Calculated properties

When substitutional tantalum on an palladium site in a-Pd80Si20 (arithmetic mean over sites) is calculated with DFT (r2SCAN) (remark: not checked against measurements; a learned potential made the glass; some hops differ from the host atom's; sites were chosen for an easy hop of the host's atom), the binding energy to a neighbouring Pd vacancy (positive if they attract) is -0.17 eV.